| formula | space group | method | remark | result |
|---|---|---|---|---|
| Li3SmDy2S6 | #12 | r²SCAN | 4f levels left out | hull distance 1 meV/atom; density ρ 4.60 g/cc |
| Rb2UO2Cl4 | C2/m | r²SCAN+rVV10 | - | hull distance 0.0 meV/atom; cohesive energy per atom 4.62 eV/atom; density ρ 4.18 g/cc; formation energy per atom including spin-orbit coupling -2.566 eV/atom |